DFT results

Q: What does scattering in proportion to the density of states in PBEsol with spin-orbit coupling give for Li2TbAl in Fm-3m (temperature: 300)?
A: The S (undoped, T = 300 K, τ⁻¹ ∝ DOS) is -31 μV K⁻¹.